{"formula": "Ba2SrSnHf4O12", "sg": "I4/mmm", "xc": "DFT (PBE)", "direction-averaged optical dielectric constant": 5.130, "directionally averaged long-wavelength refractive index": 2.265, "Δn (n_e − n_o)": -0.018}
{"formula": "cubic Br6Rb2Te", "xc": "DFT (PBE)", "direction-averaged optical dielectric constant": 3.740, "directionally averaged long-wavelength refractive index": 1.934, "Δn (n_e − n_o)": 0.000}
{"formula": "cubic Li2S", "xc": "DFT (PBE)", "direction-averaged optical dielectric constant": 3.888}
{"formula": "O6Pb2SnTi", "sg": "I4mm", "xc": "DFT (PBE)", "direction-averaged optical dielectric constant": 5.721, "directionally averaged long-wavelength refractive index": 2.392, "Δn (n_e − n_o)": -0.085}